Computed values

HSE06 predicts that V_O + Cl near the interface of a-HfO$_2$ on a-SiO$_2$ (depth in a-HfO$_2$ = 2.7 Å, relative to interface 1) (remark: one site in one model) has a total spin magnetisation in charge state 0 of 1 Bohr magnetons, a minimum bond length at the Cl atom (Cl–Hf bond), charge state 0 of 2.538 angstrom, an IAO charge of the Cl atom, charge state 0 of -0.21 e and a Hirshfeld spin on the main spin-bearing atom, Hf, q = 0 of 0.38 Bohr magnetons.
HSE06 gives Si-site Al near the boundary between SiO$_2$ and polar-face 4H-SiC (SiO$_2$/4H-SiC(0001) (Si face) interface 1, site in the 4H-SiC 5.9 Å from the interface, 4 C neighbours) (remark: one site in one model) a total spin magnetisation in charge state 0 of 1 Bohr magnetons, a minimum bond length at the Al atom (Al–C bond), charge state 0 of 1.953 angstrom, an IAO charge of the Al atom, charge state 0 of 0.79 e and a Hirshfeld spin on the main spin-bearing atom, C, q = 0 of 0.31 Bohr magnetons.